Calculated properties

Calculations on the reaction [C4H4N]* + HfCp(NMe2)3 → NMe2* + [C4H4N]Hf(C5H5)(NMe2)2* (HfCp(NMe2)3 = (cyclopentadienyl)tris(dimethylamido)hafnium) at a full inhibitor layer of pyrrole (bound by pyrrole → C4H4N* + ½ H2; 4.0 per nm²), less one molecule per cell, on bare Cu(111) (1.48 nm² cell) with optB88-vdW//r2SCAN+rVV10 (remark: not checked against measurements; a product has no bond to the surface, and might desorb) yield a ΔE$_{rxn}$ (separated reactants → adsorbed products) of -1.25 eV.
With r²SCAN, we obtain for Al at the Cu(111)/TiN(111) coincidence interface with N-terminated TiN (substituting on the most compressed Cu site, one solute atom per 0.66 nm², matched at 4:3 surface cells, rotated by 30°, TiN strained by -2.4% and -2.4%) (remark: not checked against measurements; an idealized interface, with no sites tried inside the TiN) an energy change on moving the solute from a substitutional site in bulk Cu to the segregation site of -0.12 eV.
With harmonic transition-state theory on r2SCAN+rVV10//rev-vdW-DF2, we obtain for detachment of CO from surface-bound Ir(CO), with both CO and Ir staying adsorbed, on Ir(211) (remark: the same calculation in rev-vdW-DF2 missed its lab check on barriers) a lg(k$_{fwd}$/s⁻¹) at 200 °C of 7.9, a lg(k$_{fwd}$/s⁻¹) at 300 °C of 8.7, a lg(k$_{fwd}$/s⁻¹) at 400 °C of 9.3 and a lg(k$_{rev}$/s⁻¹) at 300 °C, site-normalised, unit coverages of 8.1.
With r²SCAN, we obtain for an O atom (bonded to 1 In and 3 Zn at 1.95 to 2.07 Å) in a-InGaZnO (In:Ga:Zn = 1:3:6) (defect-free, quenched sample 1) (remark: such values missed their lab check; a learned potential made the glass) a ¹⁷O C_Q of -3.54 MHz and an electric-field-gradient (EFG) asymmetry η of 0.27.
With HSE06, we obtain for W_In + H near the interface of amorphous HfO$_2$ on amorphous In$_3$GaZn$_2$O$_8$ (1.3 Å into the amorphous In3GaZn2O8 from interface 1) (remark: one site in one model; its depth differs with its charge) a total spin magnetization in charge state +4 of 0.00 μB.
With r2SCAN+rVV10, we obtain for Ti_5 supported on CH$_3$-passivated Si(111), every top-layer Si atom capped by a single CH$_3$ (lowest form found, unreacted with the surface) (remark: this method missed its lab check; an atom lies within the surface; may include a change of the surface itself; includes the cost of raising sunken adatoms to the surface; rests on an intact structure that is metastable against reacting with the surface) a cluster binding energy per atom vs. separated adatoms on the surface (positive = bound) of 0.11 eV and a reaction energy for cluster(N) → cluster(N−1) + isolated adatom, all adsorbed of 1.19 eV.
With r²SCAN, we obtain for polar orthorhombic (Pca21) HfO$_2$ with Y on 6.25% of the cation sites and Nb on 6.25% of the cation sites (stress-free, one quasi-random Hf28Y2Nb2O64 cell, uniform polarization reversal through the tetragonal structure) (remark: the same calculation in r2SCAN+rVV10 missed its lab check; real films switch at far lower fields) an intrinsic coercive field for forward switching, from the steepest slope of the energy path of 17.1 MV/cm and an intrinsic coercive field from the maximum slope of the switching path, backward of 15.9 MV/cm.
Calculations on magnesium-doped wurtzite ZnO (25% of cation sites) (stress-free, one quasi-random Zn36Mg12O48 cell) with r2SCAN+rVV10 yield a cell volume per cation of 23.42 Å^3, an axial ratio c/a of 1.598 and a mean wurtzite u value of 0.3821.
With CCSD(T)//PBE0-D3(BJ), we obtain for the gas-phase reaction [BiF3]2 → 2 BiF3 (remark: not checked against measurements) an enthalpy change of dissociation at 298 K of 77.6 kJ mol⁻¹.
With ωB97M(2)//PBE0-D3(BJ), we obtain for the gas-phase reaction PMe2(nPr) → PMe2 + nPr a bond dissociation enthalpy (BDE) at 298 K of 307.1 kJ mol⁻¹.
Calculations on a Mo-on-Ga substitution in GaP (charge +1, 2 unpaired electrons, no free-carrier scattering) with PBEsol (partly with r2SCAN force constants) + T-matrix and Boltzmann transport (remark: the same calculation in r2SCAN missed its lab check on dopants that give free carriers; the defect's scattering is probably a little low; leaves out scattering by the defect's spin or reorientation; from a small supercell, whose images affect the defect strongly) yield a critical defect concentration for a 10% drop in κ$_L$ at 300 K of 9.8e+18 cm^-3 and a critical defect concentration for a 50% drop in κ$_L$ at 300 K of 1.4e+20 cm^-3.
Calculations on a free-standing (101) film of 8 cation layers cut from polar orthorhombic (Pca21) HfO2 (polar axis c, with 1 × (Cl⁻ added on the positive face and H⁺ added on the negative face) per 36 Å² cell) with HSE06 on r2SCAN+rVV10 geometries (remark: not checked against measurements; sensitive to the arrangement of H; the k-mesh can miss a band edge) yield an ionization potential of the positively poled surface of 8.05 eV, an E$_{vac}$ − E$_{VBM}$ at the negative polar surface of 6.55 eV, a χ (P⁺ surface) of 2.93 eV, an E$_{ea}$ (negatively polarised face) of 1.44 eV and a theoretical band-gap energy (counting any surface states) of 5.12 eV.